First-principles data

crystal  space group  case  theory  lowest zone-centre optic mode frequency (negative when imaginary) [cm⁻¹]
AgPdSi2  Cmcm  -  PET-OMat-S (machine-learned potential)  41.47
In₃GaSe₃S  P3m1  -1.5% biaxial strain in the (0001) plane  PET-MAD-S 1.6+D3(BJ) (machine-learned potential)  19.11
HfGe₂SiO₈  Cmm2  -  LDA  70.26
Ru₄Ge₃Si  R3  -  SevenNet-0+D3(BJ) (machine-learned potential)  85.34